Computed values

Crystal & Symmetry & Case & Method & Remark & (+/2+) CTL above the VBM [eV] & (+/2+) CTL below the CBM [eV] & (0/+) CTL above the VBM [eV] & Donor ionization energy (0/+) [eV] \\
\hline
ZnInGaO4 & R3m & Cr on Ga's site & r²SCAN with HSE06 band edges & less sure for a partly filled d or f shell; the host's gap may be too narrow; this method missed its lab check & 0.76 & 2.27 & 1.96 & 1.06 \\